r²SCAN+rVV10 gives the reaction Sn-O + NH3 → Sn-NH2 + H-O of one molecule with one Sn-O bond in ZnSnO3 (amorphous) (one representative 2.03 Å bond, the attacked tin having 6 O neighbours and the leaving O having 1 Zn and 2 Sn neighbours at 106° and 128° from the bond, pre-reaction complex) (remark: a learned potential made the glass; other bonds change too) a Bader charge of the attacked Sn of 2.52 e, a Bader charge of the leaving O of -1.28 e, a Bader charge of the molecule's N of -1.37 e and a Bader charge of the transferred H of 0.47 e.